DFT results

r2SCAN predicts that Al,Ti-codoped polar orthorhombic (Pca2_1) Hf0.5Zr0.5O2 with Al on 6.25% and Ti on 3.12% of the cation sites and compensating vacancies on 1.56% of the O sites (stress-free, one quasi-random Zr15Hf14Al2TiO63 cell) has a mean static permittivity (at fixed strain) of 27.1, a static permittivity along the long axis a (at fixed strain) of 20.5, a static permittivity along b (at fixed strain) of 28.4 and a static permittivity along the polar axis c (at fixed strain) of 32.5.